DFT results

Formula	Theory	Remark	Result
amorphous Mo74Si26	r²SCAN	a learned potential made the glass	harmonic specific heat at 100 K 0.168 J/g·K; harmonic specific heat at 150 K 0.226 J/g·K; harmonic specific heat at 200 K 0.258 J/g·K; harmonic specific heat at 250 K 0.277 J/g·K; harmonic specific heat at room temperature 0.288 J/g·K; harmonic specific heat at 400 K 0.301 J/g·K
a-B$_{51}$N$_{41}$H$_{8}$ (at.%, mass density 2.849 g cm⁻³)	r²SCAN+rVV10	a learned potential made the glass	harmonic specific heat at 500 K 1.40 J/g·K; harmonic specific heat at 600 K 1.57 J/g·K
amorphous Ti$_{30}$Cu$_{20}$Ni$_{20}$Nb$_{15}$Zr$_{15}$ alloy	r²SCAN	a learned potential made the glass	harmonic specific heat at 500 K 0.367 J/g·K; harmonic specific heat at 600 K 0.370 J/g·K
amorphous 37.9Nb$_{2}$O$_{5}$·62.1SiO$_{2}$	r²SCAN+rVV10	a learned potential made the glass; the cells have voids	harmonic specific heat at 100 K 0.219 J/g·K; harmonic specific heat at 150 K 0.332 J/g·K; harmonic specific heat at 200 K 0.422 J/g·K; harmonic specific heat at 250 K 0.494 J/g·K; harmonic specific heat at room temperature 0.551 J/g·K; harmonic specific heat at 400 K 0.632 J/g·K
amorphous 39GeO$_{2}$·37BaO·24SiO$_{2}$	r²SCAN+rVV10	a learned potential made the glass	harmonic specific heat at 500 K 0.506 J/g·K; harmonic specific heat at 600 K 0.527 J/g·K
amorphous 71ZrO$_{2}$·13.5Ta$_{2}$O$_{5}$·11Al$_{2}$O$_{3}$·4.5Lu$_{2}$O$_{3}$	r²SCAN+rVV10	a learned potential made the glass	harmonic specific heat at 500 K 0.481 J/g·K; harmonic specific heat at 600 K 0.498 J/g·K
amorphous Al79Hf16Ta5 oxide	r²SCAN+rVV10	a learned potential made the glass	harmonic specific heat at 500 K 0.652 J/g·K; harmonic specific heat at 600 K 0.684 J/g·K
amorphous As16Se84	r²SCAN+rVV10	a learned potential made the glass	harmonic specific heat at 500 K 0.313 J/g·K; harmonic specific heat at 600 K 0.315 J/g·K